Simulation summary

According to GGA-PBE, a freestanding sheet of WTe₂ (+0.75% in-plane biaxial strain) has an E_vac − EF of 4.46 eV.
At the GGA-PBEsol level, a freestanding sheet of ReMoV₂S₈ (uniaxial strain of +1.5% in the sheet plane, transverse to the shortest primitive vector) shows an E_vac − EF of 5.86 eV.
At the GGA-PBE level, a freestanding sheet of MoReO₆ (remark: doubtful) shows an E_vac − EF of 6.04 eV.
According to DFT-LDA, a sheet of PbGeCTe (-2% biaxial strain in its plane) (remark: doubtful) has an E_vac − EF of 3.41 eV.
According to r²SCAN, a freestanding sheet of WReSe₄ has an E_vac − EF of 4.85 eV.
According to AM05, a freestanding sheet of SnZrSe₄ (fixed ZrSnS₄ cell) has an E_vac − EF of 5.59 eV.
At the GGA-PBE level, a sheet of TaNb2Se6 shows an E_vac − EF of 4.96 eV.
At the WC level, a freestanding sheet of Cu₃CdO₄ (remark: doubtful) shows an E_vac − EF of 5.00 eV.